First-principles data

| Crystal | Symmetry | Case | Method | Remark | Formation enthalpy [eV] |
|---|---|---|---|---|---|
| trigonal GaAl<sub>2</sub>PAs<sub>2</sub> | P3m1, no. 156 | neutral Al-site vacancy (next to 1 As and 3 P), 24-atom cell, from the pure elements | WC | doubtful: it includes the strain energy of another functional's geometry | 4.3 |